DFT results

Q: What does r2SCAN meta-GGA give for RbVCl6 (R-3)?
A: The lowest optical phonon at the zone centre (negative if imaginary) is 47.04 cm⁻¹.